When Co2PdZn8 [Immm] is calculated with r2SCAN, the ρ × λ (worst axis) is 24.7 ×10⁻¹⁶ Ω m².
When Ho3GaS6 [No. 36] is calculated with r2SCAN, the bulk modulus divided by modulus of rigidity is 2.10, the speed of longitudinal sound waves is 4.60 km/s, the transverse speed of sound is 2.48 km/s, the vm is 2.77 km/s, the Debye temperature is 292 K and the theoretical minimum κL is 0.67 W/(m K).
We ran r2SCAN on V4Ru5Ga [No. 123] and found that its EFG Vzz (Ga) is -3.18 ×10²¹ V/m², its ηQ(Ga) is 0.00, its modulus of the gallium nuclear quadrupole coupling e²Qq/h is 13.2 MHz and its highest Ga NQR frequency is 6.58 MHz.
We ran r2SCAN on HfP2S6 [No. 84] and found that its energy above hull (E_hull) is 25 meV atom⁻¹, its cohesion energy is 4.20 eV/atom, its mass density is 3.28 g/cm^3 and its formation energy with SOC is -0.774 eV/atom.
When Ti2Fe2IrPtGa2 [P-4m2] is calculated with r2SCAN, the bulk modulus B0 is 180 GPa.
When TiVCr [No. 74] is calculated with r2SCAN, the N_3d(EF) of Ti in states/(eV·Ti atom) is 1.50, the N_3d(EF) of V in states/(eV·V atom) is 1.14 and the N_3d(EF) of Cr in states/(eV·Cr atom) is 0.75.
When W(PO4)2 [No. 164] is calculated with r2SCAN+rVV10 shifted to the HSE06 gap, the index of refraction at 589 nm for light polarized perpendicular to the c-axis is 2.19 and the refractive index along the c axis at 589 nm is 2.15.
We ran r2SCAN on Ba6Ga2O [No. 14] and found that its modulus of rigidity (G) is 10.3 GPa, its Young modulus is 26.1 GPa, its Poisson ratio (ν) is 0.26, its mass density is 4.68 g/cm^3, its bulk modulus of elasticity is 18.1 GPa and its universal anisotropy index A^U is 0.32.
When P2TeS8 [No. 12] is calculated with r2SCAN+rVV10, the in-plane conduction-band effective mass is 0.14 m0, the electron DOS effective mass is 1.5 m0, the effective density of states for electrons at T = 300 K is 4.4e+19 per cm³, the splitting between the lowest and second-lowest conduction bands is 0.44 eV, the hole mass is 2.7 m0 and the hole effective mass parallel to the layers is 2.0 m0.
When ScInCrCl6 [No. 5] is calculated with r2SCAN+U+rVV10 shifted to the HSE06 gap, the static refractive index n(0) is 1.86, the electronic part of the relative permittivity (εel) is 3.44, the RI at 589 nm is 1.91, the optical anisotropy Δn in the long-wavelength limit is 0.041, the refractive-index anisotropy at 589 nm is 0.049 and the Abbe number Vd is 21.
We ran r2SCAN on AgAuZn5 [No. 74] and found that its formation energy from the elements is -0.09 eV/atom.
When Ba2SrSbO6 [No. 225] is calculated with r2SCAN, the average spin moment ms per O site including the moments it induces is 0.17 μ_B.